Simulation summary

| compound | space group | theory | result |
|---|---|---|---|
| RuBe2 | P63/mmc | DFT-r2SCAN | incompressibility 209 GPa |
| Zr3Zn3N | Fd-3m | DFT-r2SCAN | ρ_calc 7.29 g/cm3; energy relative to the most stable decomposition products -23 meV per atom; atomization energy per atom 4.60 eV per atom; density of states at the Fermi level 0.54 per eV per atom |